Simulation summary

When AgZn2InSe4 (space group Pm) is calculated with PET-OMat-S (machine-learned potential), the formation enthalpy is -0.5 eV per atom.

We ran PET-OMat-S+D3(BJ) (machine-learned potential) on C3H3BrN2O3 (space group P21/m) and found that its V/N is 12 Å³ per atom.

When tetragonal hafnium oxide (+3% shear deformation between [001] and [110]) is calculated with DFT (r2SCAN), the strain energy per atom is 0.668 meV/atom and the shear component of the stress tensor is 0.654 GPa.

When Ga2Si4O11 (space group P-1) is calculated with HSE06+D3, the density is 3.057 g/cc, the avg. NN distance r_NN is 1.638 Å, the lattice constant a is 5.266 Å, the b lattice parameter is 5.267 Å, the c-axis lattice parameter is 9.656 Å and the mean Ga-site bond distance (CN = 5) is 1.895 Å.